Simulation summary

Crystal	Case	Theory	Remark	Initial-state O 1s binding-energy shift (relative to its element's mean in the defect-free film) [eV]	Initial-state O 1s binding-energy shift (relative to the same atom without the defect) [eV]
low-density amorphous InGaZnO₄ (5.53 g/cm³)	O atom (bonded to 1 In and 3 Zn; 2.49 Å from the defect) at interstitial H (charge -1; as H on metal; nearest metals Zn at 1.6 Å, Zn at 1.7 Å, In at 2.3 Å, Ga at 3.3 Å and Zn at 3.5 Å)	DFT-r2SCAN	not checked against measurements; a learned potential made the glass; usually not the lowest form at this charge; without the cell's charged background, about 0.2 eV higher per unit of positive charge; with the core hole its sign may differ	0.11	-0.30